Calculated properties

Crystal  System  Theory  Remark  Dissociation energy at 0 K [eV]
gas-phase reaction IrOF4⁻ → IrF4⁻ + O  -  ωB97M-V//ωB97X-D3(BJ)  not checked against measurements  2.76
the gas-phase dissociation BrCl⁻ → Br + Cl⁻  -  ωB97M-V//ωB97X-D3(BJ)  not checked against measurements  1.11
the gas-phase dissociation TiH3Cl⁻ → TiH2Cl⁻ + H  -  ωB97M-V//ωB97X-D3(BJ)  not checked against measurements  2.71
gas-phase fragmentation reaction [HfCl3(OH)]⁺ → [OH]⁺ + HfCl3  -  ωB97M-V//ωB97X-D3(BJ)  not checked against measurements  7.70
gas-phase dissociation 2-C4F6⁺ → CF3CCCF2⁺ + F  parent molecule: hexafluoro-2-butyne  ωB97M-V//ωB97X-D3(BJ)  not checked against measurements  1.45
the gas-phase dissociation ZnMe(OMe)⁻ → Zn(OMe) + CH3⁻  -  ωB97M-V//ωB97X-D3(BJ)  not checked against measurements; the ion is at best metastable  3.03
gas-phase fragmentation of AlCl2(SH)⁺ to Cl⁺ and neutral AlCl(SH)  -  ωB97M-V//ωB97X-D3(BJ)  not checked against measurements  7.94
the gas-phase dissociation ZrF2Cl⁺ → ZrF2 + Cl⁺  -  ωB97M-V//ωB97X-D3(BJ)  not checked against measurements; a ground state's spin is unsure  10.48